PET-MAD-S 1.6 (machine-learned potential) gives CuAlSe2 (P42/m) a formation energy from the elements of -0.63 eV per atom.
optB88-vdW predicts that SnGeSc4Te8 (C222) has a formation energy from the elements of -0.89 eV per atom.